Task: estimate the HSE06 result for the (110) Mn3Rb2O4 surface (C2/c) (top layer Rb, then O, from the bulk band edges).
Answer: conduction band minimum below the vacuum level 0.1 eV